Simulation summary

## V5MnSi2 (P-4m2), Ni substituting for Si, 1 in 8
r²SCAN results
substitutional energy: 2.14 eV

## Zn3Al3As2PS3 (Cm, monoclinic)
PET-OMat-S (machine-learned potential) results
transverse elastic wave velocity in the polycrystal: 3.239 km s⁻¹
Debye temperature from elastic constants: 385.9 K

## CaRh3GaGe (P-6m2), neutral Ca vacancy, 36-atom cell, from the pure elements
r²SCAN results
defect formation enthalpy ΔHf: 4.07 eV

## FrAt (francium astatide) (Pm-3m, cubic), (110) slab, 13.2 Å thick
TASK results
remark: doubtful: the result may have an error that comes from the set-up or the analysis
theoretical Eg: 4.75 eV

## Cs2Pb2STe2 (C2/m, monoclinic), neutral lead on the sulfur site, 28-atom simulation cell, with respect to the elemental phases
r²SCAN results
defect formation enthalpy ΔHf: 3.20 eV

## Mn2FePdNi2 (P4mm), (110) surface, 3.9 Å film
PBEsol results
theoretical Eg: 0.00 eV

## Mg2CdZn3S6 (Cm), neutral S vacancy (next to 4 Zn), 24-atom cell
r²SCAN results
theoretical width of the largest electronic gap close to EF: 2.124 eV
theoretical occupied-unoccupied gap: 2.124 eV

## ScIrGa2 (P21/m)
PBEsol results
theoretical Eg: 0.00 eV